First-principles data

- bare Pt(111), surface Pt atom (bonded to 9 Pt, and to C of the adsorbate; 0.1 Å above the adsorbate-free surface's top heavy atom; one of 2 alike) beside intact adsorbed acetylacetone (enol), coverage 0.94 per nm²: r2SCAN ΔSCF on r2SCAN+rVV10 geometries (remark: its lab check passed, but had no case like this) BE(Pt 4f7/2) relative to the Fermi edge with single-line experimental calibration 71.34 eV, ΔEB(Pt 4f7/2) relative to the substrate line 0.28 eV, initial-state part of BE(Pt 4f7/2) − BE(substrate Pt 4f7/2) -0.15 eV, final-state contribution to the Pt 4f7/2 core-level shift relative to the substrate peak 0.43 eV